Computed values

* Hf5Ga3S (P63/mcm): r²SCAN states at the Fermi level 0.53 per eV per atom
* Ag8Cu (I4/mmm): r²SCAN (remark: metallic, and in good metals electrons carry most of the heat) bulk over shear modulus 3.47, longitudinal sound speed 3.81 km/s, transverse sound speed 1.74 km/s, mean sound speed 1.96 km/s, Debye temperature 228 K, minimum lattice thermal conductivity 0.62 W/(m K)